Calculated properties

| Crystal | Space group | System | Functional | Electron affinity [eV] | observed |
|---|---|---|---|---|---|
| Ge(TeO3)2(011) surface | P21/c | O termination above Te and O, from the bulk band edges | hybrid DFT (HSE06) | 2.23 | - |
| La3Ta2N5Se2 | I4/mmm | (103) surface, ending in half a plane of La over Se, from the bulk band edges | DFT (r2SCAN) | 4.26 | - |
| ordered Zr0.75Ti0.25O2(001) surface | I-42m | 2 O termination above ZrTi, from the bulk band edges | DFT (r2SCAN) | 4.06 | - |
| Cd3O2S(010) surface | Cc | CdO termination above S, from the bulk band edges | hybrid DFT (HSE06) | 5.51 | - |
| RbCON4H | P-1 | (011) surface, ending in N over N and N, from the bulk band edges | hybrid DFT (HSE06) | 1.51 | - |
| Bi4Sb2S9(11-1) surface | C2/c | a half-occupied layer of Bi2S2 termination above S, from the bulk band edges | r2SCAN+rVV10 | 3.77 | - |
| AgScSe2 | P-3m1 | (10-12) surface, ending in Se over AgSc, from the bulk band edges | hybrid DFT (HSE06) | 4.22 | - |
| Ge | P43212 | (100) surface, ending in Ge over Ge, Ge and Ge, from the bulk band edges | hybrid DFT (HSE06) | 3.96 | Ge (cubic, Fd-3m): electron affinity = 4 eV |
| La6RhGe2S14(001) surface | P1 | S termination above S and La, from the bulk band edges | DFT (r2SCAN) | 4.22 | - |
| MnAl2Se2S2(12-1) surface | C2 | MnAl2Se2S2 termination above MnAl2Se2S2, from the bulk band edges | hybrid DFT (HSE06) | 3.56 | - |
| BaO3(100) surface | Aea2 | O termination above BaO, from the bulk band edges | DFT (r2SCAN) | 0.91 | - |
| Sr4ZrTi3O12(001) surface | P4/mmm | SrO termination above TiO2, SrO, TiO2, SrO and ZrO2, from the bulk band edges | DFT (r2SCAN) | 1.56 | - |